Calculated properties

r2SCAN+U gives Cu3SnBr2F6 (C2/m) a shortest Cu–F bond length of 1.92 Å, a shortest Sn–F bond length of 1.93 Å and a shortest Cu–Br bond length of 2.30 Å.
r2SCAN+rVV10 predicts that C11H13FO4 (C2) has a shortest H–O bond length of 0.98 Å, a shortest C–H bond length of 1.08 Å, a shortest C–F bond length of 1.35 Å, a C–C nearest-neighbor distance of 1.38 Å and a shortest C–O bond length of 1.41 Å.
r2SCAN+rVV10 predicts that C22H14Cl2O (Pc) has a shortest C–H bond length of 1.08 Å, a C–C nearest-neighbor distance of 1.35 Å, a shortest C–O bond length of 1.43 Å and a shortest C–Cl bond length of 1.74 Å.
r2SCAN+U+rVV10 predicts that Li6TiI8 (R-3m) has a shortest Ti–I bond length of 2.94 Å and a shortest Li–I bond length of 2.98 Å.
r2SCAN+rVV10 predicts that CsTl2ClF2 (P2_1/m) has a shortest Tl–F bond length of 2.38 Å, a shortest Cs–F bond length of 2.91 Å and a shortest Tl–Cl bond length of 2.95 Å.
r2SCAN gives Ca2ThNpN4 (P2/m) a shortest Np–N bond length of 2.40 Å, a shortest Th–N bond length of 2.46 Å and a shortest Ca–N bond length of 2.58 Å.
r2SCAN gives FrAmNb2O7 (Pmc2_1) a shortest Nb–O bond length of 1.76 Å, a shortest Am–O bond length of 2.32 Å and a shortest Fr–O bond length of 3.06 Å.
r2SCAN+rVV10 predicts that RbPaAt6 (C2/m) has a shortest Pa–At bond length of 3.02 Å and a shortest Rb–At bond length of 3.77 Å.